PET-OMAD-S (machine-learned potential) predicts that α-VIr (Cmmm) has an incompressibility of 280 GPa.
PBEsol gives CSi3 (Cmcm) an incompressibility of 109 GPa.
HSE06 predicts that reidite (zirconium silicate) (I41/a) has a calculated direct band gap of 6.054 eV.
MACE-MPA-0 (machine-learned potential) predicts that rhombohedral Ga2PdY (R-3m) has an elastic constant C44 of 45.23 GPa, a Poisson's ratio from the Hill-averaged bulk and shear moduli of 0.305, a polycrystalline longitudinal sound velocity of 4.213 km/s, a transverse elastic wave velocity in the polycrystal of 2.231 km/s and a Debye temperature ΘD from the average sound velocity of 274.6 K.
r2SCAN gives tetragonal tungsten monosulfide (I41md) (remark: without LO-TO splitting) a top zone-centre optical mode of 413 cm-1.
HSE06 predicts that tetragonal Al3MoNbTi3 (P4mm) has a density of states N(E) averaged over approximately EF ± 0.2 eV of 0.643 states/eV per atom.
SevenNet-0 (machine-learned potential) gives monoclinic BiInNa2S4 (P2/m) (at the lattice parameters of Na2BiInSe4) a lowest zone-center optical phonon frequency (negative if imaginary) of 31.54 cm-1.
MACE-MPA-0 (machine-learned potential) gives rhombohedral Be2Cd3Se5 (R3m) a shear modulus (VRH average) of 17.20 GPa, an E_VRH of 46.54 GPa, an elastic constant C11 of 74.05 GPa, an elastic constant C12 of 39.50 GPa, an elastic constant C13 of 34.36 GPa and an elastic constant C33 of 115.5 GPa.